First-principles data

## Ta at the (112̄1)[11̄00] symmetric tilt grain boundary in hcp Ru, replacing Ru, 2.39 solute atoms per nm²
r²SCAN results
closest Ta-Ru approach: 2.53 Å
Bader-analysis charge state of the tantalum solute (negative = electrons gained): 1.40 e
Δδ_n (normal expansion, relative to clean GB): 0.04 Å

## Ta_Ru at the Σ5(310)[001] STGB in RuAl (CsCl structure), 1.18 at/nm² of solute
r²SCAN results
closest Ta-Ru approach: 2.49 Å
closest Ta-Al approach: 2.63 Å
Δδ_n (normal expansion, relative to clean GB): 0.06 Å